First-principles data

PBE0-D3(BJ)//ωB97X-D3(BJ) gives the pre-reaction complex of the gas-phase ligand exchange MoO2Br2 + AlH3 → MoH(O)2Br + AlH2Br (spin singlet) (remark: not checked against measurements) a ΔH(298 K) relative to separated reactants of -83.1 kJ mol⁻¹.
harmonic transition-state theory on r2SCAN+rVV10//rev-vdW-DF2 predicts that the reaction SiF* → F* + Si* on Si-terminated CoSi2(111) (remark: the same calculation in rev-vdW-DF2 missed its lab check on barriers; the saddle has no imaginary mode on a rigid slab) has a lg(k_fwd/s⁻¹) at 200 °C of -0.6, a lg(k_fwd/s⁻¹) at 300 °C of 1.8, a lg(k_fwd/s⁻¹) at 400 °C of 3.5 and a log10 of the reverse rate constant in s⁻¹ at 300 °C, per site at unit coverages of 6.1.
HSE06 at r2SCAN's lattice gives N incorporated on the O sublattice complexed with Mg incorporated on the Hf sublattice in monoclinic HfO2 (space group P2_1/c) (charge +2, at a 3-fold site of O, C1 symmetry, local vibrational mode: the highest of 2, mainly a stretch of O-N) (remark: its lab check passed, but had no case like this) an ω_harm of 1264 cm-1.
harmonic transition-state theory on RPBE//rev-vdW-DF2 predicts that the reaction CH2OH* → CHOH* + H* on Al-terminated RuAl(100) has a lg(k_fwd/s⁻¹) at 200 °C of -7.0, a lg(k_fwd/s⁻¹) at 300 °C of -3.5, a lg(k_fwd/s⁻¹) at 400 °C of -1.0 and a log10 of the reverse rate constant in s⁻¹ at 300 °C, per site at unit coverages of 6.5.
r2SCAN+rVV10 gives H adatom on freestanding monolayer 1T-ZrSe2 (remark: depends on the cell's size; not checked against measurements) a ΔHf(q = 0) vs H2 gas of 0.92 eV.
r2SCAN+rVV10 predicts that a free-standing rutile (P42/mnm) TiO2(100) slab with 10 cation layers (zero adsorbate coverage) (remark: not checked against measurements) has a cation layer 1–2 spacing (numbering from the higher-E_vac side) of 2.240 angstrom, a cation layer 2–3 spacing (numbering from the higher-E_vac side) of 2.333 angstrom, a cation layer 3–4 spacing (numbering from the higher-E_vac side) of 2.275 angstrom, a cation layer 4–5 spacing (numbering from the higher-E_vac side) of 2.308 angstrom, a cation layer 5–6 spacing (numbering from the higher-E_vac side) of 2.280 angstrom and a cation layer 6–7 spacing (numbering from the higher-E_vac side) of 2.308 angstrom.
r2SCAN+rVV10 with PBEsol's Born charges and ε∞ gives Dy-doped anatase TiO2 with 2 Dy substituting for Ti and 1 oxygen vacancy per 16 formula units (space group P1, lowest-energy configuration sampled, fully relaxed at zero pressure, a ≤ b in the parent anatase frame, single domain, strain held fixed, 0 K) (remark: this method missed its lab check; the anatase cell is probably only metastable; functionals disagree on whether it's polar; the cell is polar, so this may be a frozen ferroelectric's response) a directionally averaged static relative permittivity εr of 41.3, a total (electronic + ionic) dielectric constant along a of 53.9, a total (electronic + ionic) dielectric constant along b of 44.1 and a total (ionic + electronic) dielectric constant in the c direction of 26.0.
PW6B95-D3(BJ)//ωB97X-D3(BJ) predicts that an intermediate of the gas-phase abstraction NiCl2 + CH3 → NiCl + CH3Cl (doublet, with both the old and the new bonds) (remark: not checked against measurements; spin-contaminated) has a ΔH(298 K) relative to separated reactants of -101.2 kJ mol⁻¹.
DFT-HSE06 gives orthorhombic SrPdTl2 (space group Cmcm) (at the r2SCAN equilibrium geometry, lattice constants ordered a < c < b) a vF (Fermi-surface average) of 7.64 ×10⁵ m/s.
transition-state theory on PBE0-D3(BJ) gives the gas-phase reaction SiMe3(NMe2) + NH3 → SiMe2(NH2)(NMe2) + CH4 (remark: not checked against measurements; the barrier from the reactants' complex may be much higher) a log10(k′/s⁻¹), with k′ the pseudo-first-order rate constant at 100 Pa co-reactant and 200 °C of -20.4, a log10(k′/s⁻¹), with k′ the pseudo-first-order rate constant at 100 Pa co-reactant and 300 °C of -16.5 and a log10(k′/s⁻¹), with k′ the pseudo-first-order rate constant at 100 Pa co-reactant and 400 °C of -13.7.
ωB97M-V//ωB97X-D3(BJ) predicts that the gas-phase reaction CoCp(CO) + Si(OH)2(OSiH3)2 → CoH(OSi(OH)(OSiH3)2)Cp(CO) (second reactant: a molecular model of a geminal silanol; surface modeled: silica) (remark: not checked against measurements) has an activation enthalpy at 298 K relative to the separated reactants on the triplet surface of 112.8 kJ mol⁻¹.
DFT-r2SCAN predicts that the O2 interstitial in amorphous In-Zn oxide with a cation ratio of In:Zn = 1:2 (at a site beside a void where it rests at charge -1 as a superoxide ion, with O bonded to Zn at 2.08 Å, Zn at 2.15 Å, Zn at 2.49 Å, and O bonded to In at 2.22 Å, In at 2.47 Å, Fermi level at the conduction band minimum, against O2 gas) (remark: a learned potential made the glass; not checked against measurements, and a related check on crystals missed; without dispersion; one site in one model) has a formation energy of the defect in the -2 charge state of 0.32 eV.
rev-vdW-DF2//r2SCAN+rVV10 gives the reaction N-SiCl3* + H → N-SiCl2* + HCl (ligand's removal by a hydrogen atom; following N-H* + SiCl4 → N-SiCl3* + HCl; the grafted Si is bonded to one NH of the surface) on (0001) surface of β-Si3N4 covered by 6.0 NH2 and 6.0 NH per nm² (1.50 nm² surface cell) (remark: not checked against measurements) an E_ads of the unreacted molecule (negative = bound) of -0.12 eV, a reaction energy with both reactants and products at infinite separation of 0.02 eV, a ΔE_rxn from the separated reactants to the adsorbed products, prior to desorption of -0.11 eV and an E_des (product) of 0.13 eV.
scalar-relativistic LDA gives the La–W pair (neutral atoms, isolated) (lowest-lying state found, central collision (b = 0), energy in the centre-of-mass frame) (remark: not checked against measurements) a minimum internuclear distance at a collision energy of 300 eV of 1.000 angstrom, a minimum internuclear distance at a collision energy of 1000 eV of 0.756 angstrom and a minimum internuclear distance at a collision energy of 3000 eV of 0.559 angstrom.
r2SCAN with a full core hole gives an O atom (neighbours In at 2.16 Å (which has 6 O), In at 2.18 Å (6 O), In at 2.19 Å (6 O); 3.76 Å from the defect) at an O vacancy (charge 0; the missing O was bonded to 2 Ga and 1 Zn; nearest metals Zn at 1.4 Å, Ga at 1.6 Å, Ga at 2.6 Å, Ga at 3.2 Å and Zn at 3.5 Å) in a-InGaZnO4 (cooling rate 3 K/ps) (broadening = 1 eV, energy calibrated to expt. ZnO peak) (remark: such values missed their lab check; a learned potential made the glass) an O K-edge XANES onset energy at σ = 0.25 Mb of 531.04 eV, an E_centroid (O K-edge XAS, 528–548 eV) of 537.95 eV, an O K-edge XAS peak position (1st of 2 peaks) of 532.6 eV and a position of the 2nd of 2 oxygen K-edge absorption peaks of 537.4 eV.
scalar-relativistic r2SCAN gives the S–Br pair (neutral atoms, isolated) (lowest electronic state identified) a HOMO level at 0.5 Å separation of -2.72 eV, a HOMO level at 0.6 Å separation of -3.96 eV, a HOMO level at 0.7 Å separation of -3.80 eV, a HOMO level at 0.8 Å separation of -2.90 eV, a HOMO level at 0.9 Å separation of -2.96 eV and a HOMO level at 1 Å separation of -3.04 eV.